Crystal  System  Theory  Remark  Result
fluorinated monoclinic HfO2(-111), with 18.3 F per nm²  C atom (bonded to 2 H, O and C; C-O 1.47 Å, C-C 1.50 Å; one of 3 alike) of intact adsorbed Si(OEt)4, coverage 0.76 per nm²  r²SCAN ΔSCF on r²SCAN+rVV10 geometries  not checked against measurements; the surface is metastable, as it has a lower form; a bond of the surface opens  ΔEB C 1s (ref. C bonded to 2 H, O and C in gaseous TEOS) 1.49 eV; initial-state part of the C 1s shift (relative to C bonded to 2 H, O and C in gaseous Si(OEt)4) 2.38 eV; final-state (screening) part of the C 1s shift (relative to C bonded to 2 H, O and C in gaseous Si(OEt)4) -0.89 eV
hydroxylated w-ZnO(10-10), 3.0 OH_t + 3.0 OH_b + 3.0 H2O per nm²  C atom (in C5H7O2; bonded to 3 H and C; one of 2 alike) of reacted acetylacetone (enol) (split into C5H7O2 (on Zn) and H (on O)), coverage 0.75 per nm²  PBEsol ΔSCF on r²SCAN+rVV10 geometries  not checked against measurements; other products may be lower  C 1s BE shift relative to the free Hacac molecule (C bonded to 3 H and C), 2-atom average -1.17 eV
SiO2(101) (α-cristobalite, single SiOH: 4.9 nm⁻²)  C atom (in C6H18ClSb2Si2; bonded to 3 H and Si; one of 6 alike) of the adsorbed product of the step O-SbCl2* + Sb(SiMe3)3 → O-SbCl(Sb(SiMe3)2)* + SiMe3Cl (earlier: SbCl3 binds at O-H and loses Cl as HCl), coverage 0.61 per nm²  HSE06 ΔSCF on r²SCAN+rVV10 geometries  not checked against measurements; the product may have lower forms; less sure, as electrons probably drifted into a level that the hole pulls down  core-level C 1s binding-energy shift (relative to C bonded to 3 H and Si in gaseous Sb(SiMe3)3) 0.01 eV
bare Ru(0001)  C atom (in C6H18HfN3; bonded to 3 H and N; C-N 1.45 Å; one of 5 alike) of the adsorbed product of the step Hf(NMe2)4 → Hf(NMe2)3* + NMe2*, coverage 0.99 per nm²  PBEsol ΔSCF on r²SCAN+rVV10 geometries  not checked against measurements; the product may have lower forms; the hole is probably overscreened in this small cell; a charge-transfer final state, so the main line may lie higher  core-level C 1s binding-energy shift (relative to C bonded to 3 H and N in gaseous Hf(NMe2)4, a mean over 8 such atoms, after adding the adsorbate-free surface's work function) 0.56 eV
β-Si3N4(0001) with 6.0 NH2 and 6.0 NH per nm²  C atom (in a molecule with no bond to the surface; bonded to 3 H and O; one of 3 alike) of intact adsorbed Si(nPr)(OMe)3, coverage 0.67 per nm²  PBEsol ΔSCF on r²SCAN+rVV10 geometries  not checked against measurements  core-level C 1s binding-energy shift (relative to C bonded to 3 H and O in gaseous Si(nPr)(OMe)3, a mean over 3 such atoms) -0.80 eV
ZrO2(-111) (monoclinic, hydroxylated, bridging OH at 4.5 nm⁻²)  C atom (bonded to 3 H and C; one of 3 alike) of intact adsorbed tBuCOOH, coverage 0.75 per nm²  PBEsol ΔSCF on r²SCAN+rVV10 geometries  not checked against measurements; at best metastable, as a reacted form is lower  core-level C 1s binding-energy shift (relative to C bonded to 3 H and C in gaseous tBuCOOH, a mean over 3 such atoms) -0.50 eV